When the (001) surface of Ti2NbAl9 (Immm) (17.2 Å film) is calculated with DFT-r2SCAN, the surface energy is 1.97 J/m².

We ran DFT-r2SCAN on Sc5Zn4Al (P4/mmm) and found that its cell parameter a is 3.333 Å, its unit-cell edge length c is 16.77 Å, its ρ is 4.576 g/cc, its nearest-neighbor distance averaged over all atoms is 2.884 Å and its separation of the closest pair of atoms is 2.875 Å.